Computed values

We ran r2SCAN on W<sub>2</sub>Re<sub>3</sub>Be in P6<sub>3</sub>/mmc, hexagonal and found that its formation energy per atom is 0.13 eV/atom.

We ran r2SCAN on LiCuGe in P-6m2, hexagonal (non-spin-polarized) and found that its formation energy per atom is -0.19 eV/atom.